First-principles data

* amorphous phase of InGaZnO4 (3 K/ps quench), O atom (bonded to 1 In, 1 Ga and 1 Zn at 1.79 to 2.05 Å), sample 2, generated by quenching, no defect introduced: r2SCAN with semicore states (remark: such values missed their lab check; a learned potential made the glass) C_Q(¹⁷O) 4.49 MHz